DFT results

r2SCAN predicts that copper solute at the Σ3[1-10](111) symmetrical tilt grain boundary in body-centered cubic molybdenum (one solute atom per 0.69 nm²) (remark: this method missed its lab check) has a minimum segregation energy over all sites, relative to a substitutional site in bulk Mo (negative if bound) of -1.09 eV.